Compound & Symmetry & System & Theory & Result \\
\hline
ordered HgS$_{0.75}$Te$_{0.25}$ & I-42m & I-42m ordering & DFT (LDA) & volume per atom 26.8 A^3/atom \\
LiFePO4 & Fdd2 & spins alternating (001) planes & HSEsol & calculated band gap 3.65 eV \\